{"formula": "bare Si(100), with buckled dimers (p(2×2))", "case": "surface Si atom (bonded to 3 Si, and to Hf of the adsorbate; 0.2 Å below the adsorbate-free surface's top heavy atom) beside intact adsorbed HfCp(NMe2)3, coverage 0.85 per nm²", "xc": "r2SCAN+rVV10", "remark": "partly dissociated, with a bond stretched by over 18%", "smallest bond length d(Si–Si) [Å]": 2.33, "largest bonded Si–Si distance [Å]": 2.41, "r(Si_surf–Hf_ads) [Å]": 2.98}